Calculated properties

MnCoNi (P3m1)
functional: DFT-PBE
remark: doubtful
average DOS within approximately ±0.2 eV of the Fermi level: 1.673 states/eV per atom
mean carrier speed at the Fermi energy: 2.540 10⁵ m/s

PdNiGe2 (Pmn21), +3% uniaxial strain along [001]
functional: MACE-MPA-0 (machine-learned potential)
mean atomic volume: 15 Å3/atom

PtNiGeSi (Pmn21)
functional: SevenNet-0 (machine-learned potential)
mean atomic volume: 14 Å3/atom

CSi3 (R3m)
functional: GFN1-xTB (tight binding)
mean atomic volume: 16 Å3/atom